Ta4MgC2As in P-6m2 by HSE06 → elastic constant C33 271.5 GPa, elastic constant C44 127.4 GPa, Poisson's ratio (Hill average) 0.207, longitudinal speed of sound in a polycrystal 5.195 km/s, transverse speed of sound in a polycrystal 3.158 km/s, elastic Debye temperature 422.0 K
Al2Mo2Ti in P4/mbm by PBEsol → elastic constant C33 306.7 GPa, elastic constant C44 126.5 GPa, Poisson's ratio (Hill average) 0.243, longitudinal speed of sound in a polycrystal 7.101 km/s, transverse speed of sound in a polycrystal 4.139 km/s, elastic Debye temperature 551.3 K